First-principles data

P4₂/mnm CrO₂(100) grown on P2₁/c Pb₂O₃(101̄) by r²SCAN+rVV10 (remark: this method failed a lab check: work of separation) => separation work 1.07 J m⁻²